Calculated properties

amorphous InGaZnO4 generated with a cooling rate of 3 K/ps, Ga atom (bonded to 4 O; 3.83 Å from the defect) at an O vacancy holding one H (charge -1; as H on metal; the missing O was bonded to 2 Ga and 2 Zn; nearest metals Zn at 1.3 Å, Zn at 1.6 Å, Ga at 2.3 Å, In at 2.8 Å and Ga at 3.2 Å)
functional: r2SCAN
remark: such values missed their lab check; a learned potential made the glass; it may ionize in a larger cell; metals trap two of the electrons, and in HSE06 such forms are almost never as stable as charge +1; the sign means little, as η is near 1
C_Q(⁷¹Ga): 17.9 MHz
EFG asymmetry parameter η: 0.94